We ran HSE06 on the Ba-Pd-Cd-Ga compound BaPdCdGa (No. 160) and found that its volume is 26.9 Å³/atom.
When Na$_4$AuIBrCl (No. 10) is calculated with r2SCAN, the crystal density is 4.071 g/cm³, the ⟨d$_{NN}$⟩ is 2.938 angstrom, the lattice parameter a is 7.282 angstrom, the unit-cell parameter b is 4.229 angstrom, the length of lattice vector c is 7.455 angstrom and the conventional unit cell angle β is 109.3 deg.
When the Ta-Pt-Ag compound TaPt$_2$Ag (No. 139) (on the lattice of HfPt2Ag) is calculated with r2SCAN, the ⟨d$_{NN}$⟩ is 2.844 angstrom and the average nearest-neighbor distance at the 12-coordinate Ta site is 2.862 angstrom.
We ran WC on the Ir-Al-Cu compound IrAlCu$_6$ (No. 123) and found that its average DOS within approximately ±0.2 eV of the Fermi level is 0.269 states/eV per atom.
When KHg$_2$InSe$_4$ (potassium mercury indium selenide) (No. 23) is calculated with r2SCAN, the lowest zone-center optical phonon frequency (negative if imaginary) is 35.88 cm⁻¹, the ε$_∞$ (isotropic average) is 5.796 and the directionally averaged long-wavelength refractive index is 2.408.
We ran PBE0-1/3+SOC on monoclinic Pb2Sn2SeSTe2 (No. 6) (remark: doubtful: the cells may differ in a second way, such as a distortion that only some of them made, so their differences needn't come from the stated change) and found that its highest zone-center phonon frequency of the computed cell is 200.4 cm⁻¹.
When W$_2$VSi$_2$C$_5$ (No. 156) is calculated with r2SCAN, the ΔH$_f$ is 0.17 eV atom⁻¹.
We ran GW (G0W0@r²SCAN) on Zr$_2$CN$_4$ (No. 164) and found that its calculated bandgap energy is 2.93 eV.
When In2Ga3BAs6 (Pmm2) is calculated with PBEsol, the elastic-constant Debye temperature T$_D$ is 305.1 K.
We ran r2SCAN on Cs$_2$PdBr$_3$Cl (No. 38) and found that its ΔH$_f$ is -1.54 eV atom⁻¹.
When Mg$_2$ZnCdTe$_4$ (magnesium zinc cadmium telluride) (No. 6) (-2.4% biaxial strain in the (001) plane) is calculated with PBEsol, the calculated direct band gap is 1.485 eV.
When LiZn$_2$GaO$_4$ (lithium zinc gallium oxide) (No. 121) (on the lattice of LiZn2AlO4) is calculated with HSE06, the calculated bandgap energy is 3.66 eV.
When Ba3Sb2S4Te2 (R-3m) is calculated with r²SCAN+rVV10, the lowest zone-center optical phonon frequency (negative if imaginary) is 19.14 cm⁻¹.
When the Rh-Pd-Zn compound Rh$_2$PdZn$_3$ (No. 123) (-0.5% biaxial strain in the (100) plane) is calculated with PBEsol, the calculated bandgap energy is 0.00 eV.
When InGa$_2$Al$_2$As$_5$ (indium gallium aluminum arsenide) (No. 119) is calculated with r2SCAN, the shear sound speed (polycrystalline) is 2.942 km s⁻¹ and the elastic-constant Debye temperature T$_D$ is 338.0 K.
When AlSCl (No. 12) is calculated with M11-L, the calculated bandgap energy is 4.19 eV.